{"compound": "H interstitial near the Al2O3/Al0.25Ga0.75N(0001) interface", "system": "1.2 Å into the amorphous Al2O3 from interface 1, the Ga face, (0001), of Al0.25Ga0.75N against Al2O3, bonded to 1 O at charge +1, bonded to 1 Al at charge -1", "method": "TASK", "remark": "one site in one model; one charge is only metastable; the H stays a proton, with its electrons on the stack's own atoms; the same calculation in HSE06 missed its lab check", "+1/0 trap level above the Al0.25Ga0.75N valence band edge [eV]": 3.70}
{"compound": "V_N near the Si3N4/Al0.25Ga0.75N interface on the polar faces of Al0.25Ga0.75N", "system": "0.8 Å into the Al0.25Ga0.75N from interface 2, the N face, (000-1), of Al0.25Ga0.75N against Si3N4, at a site bonded to 3 Ga + 1 Si", "method": "TASK", "remark": "one site in one model; one charge is only metastable; not converged with the cell's size; the same calculation in HSE06 missed its lab check", "-2/-3 trap level above the Al0.25Ga0.75N valence band edge [eV]": 4.14}